DFT results

Bi substituting for Sb (next to 4 Al) in InAl3P2Sb2 (R3m) (1 in 8) was studied in r2SCAN, where its theoretical largest gap near EF equals 0.768 eV and its theoretical E_gap (HOMO-LUMO) equals 0.768 eV.
Within LDA, substitutional In on the Zn site (InZn) (site 7 of 7) in HgZn7S7Te (Pm) (1/14 substitution) is found to have a theoretical largest gap near EF of 0.390 eV and a theoretical E_gap (HOMO-LUMO) of 0.000 eV.